α-quartz SiO2 (P3221), N on O's site, charge +1, spin 1, about C1 symmetry, nucleus: O with 2 Si at 1.59 to 1.63 Å, 2.57 Å from the atom with the most spin
functional: r²SCAN on HSE06 geometries
remark: HSE06, which gave the structure, may spread the hole too far; in a test radical the isotropic part was over 25% off the all-electron value
isotropic ¹⁷O hyperfine coupling a: -12.0 MHz
axial ¹⁷O hyperfine coupling b (A∥ = a + 2b): -4.72 MHz